## F3NbO (P212121)
DFT (r2SCAN) results
electrons per atom (filled shells, Nb 4d): 2.3
band centre from the valence band top (filled shells, Nb 4d): -3.44 eV
electrons per atom (filled shells, O 2p): 4.7
band centre from the valence band top (filled shells, O 2p): -1.58 eV
electrons per atom (filled shells, F 2p): 5.5
band centre from the valence band top (filled shells, F 2p): -2.45 eV